Simulation summary

Formula  Method  Separation work [J/m^2]  Minimum atom–atom distance between film and substrate [Å]  Interfacial dipole energy [eV]
Fm-3m CaSe(100) on Fm-3m NiO(100)  r2SCAN+rVV10  0.68  2.74  0.29